AlGa2Li3O6 (C2/m); DD-RSH-CAM; calculated band gap Eg 8.15 eV
(100)-oriented Mg4Sn3 surface (Immm), film thickness 8.1 Å; r2SCAN+SOC; calculated band gap Eg 0.00 eV
(100)-oriented As3Ba2Ta surface (Cmcm), film thickness 6.4 Å; HISS; calculated band gap Eg 0.00 eV
Cd2MgO3 (Cmc21); LDA; calculated band gap Eg 0.77 eV